HSE06 hybrid DFT predicts that a Ga atom (bonded to 4 O at 1.84 to 1.90 Å; 2.0 Å into the amorphous InGaZnO4 from the interface) in a stack of amorphous SiO2 on amorphous InGaZnO4 (remark: one small model of the interface) has an IAO atomic charge of gallium in the electronic ground state of 1.05 e.